Simulation summary

gallium arsenide (+3% biaxial strain in the (111) plane) was studied in GFN1-xTB (tight binding), where its E(ε) − E(0) equals 14.63 meV/atom and its average in-plane stress (tensile positive) equals 3.119 GPa.
B2 TiRu (Pm$\bar{3}$m) (at 4.5 GPa) was studied in DFT (r2SCAN), where its resistivity ρ at 300 K equals 5.0 uOhm cm.
Within DFT (LDA), MgZnSe2 (P3m1) (+2% biaxial strain in the (0001) plane) is found to have a harmonic mean of the directional hole effective masses of 0.321 m0.
LiAlGe (P4/nmm) was studied in PET-OMat-S (machine-learned potential), where its lowest zone-center optical phonon frequency (negative if imaginary) equals 72.57 cm^-1.